Simulation summary

Formula & Case & Functional & Remark & ΔIP vs. bare film (bulk VBM reference, mean of both surfaces) [eV] \\
\hline
freestanding (110)-oriented nonpolar Pbcn ZrO$_2$ thin film with a thickness of 4 cation layers & indexed with a = 5.0 Å, b = 5.6 Å, c = 5.2 Å, coverage of 2 H$_2$O per 39 Å² on each surface & r²SCAN+rVV10 & not checked against measurements; the Pbcn crystal isn't quite a minimum; the bare film is only metastable; it may have no barrier to the lower form; sensitive to the arrangement of H; only metastable & 0.34 \\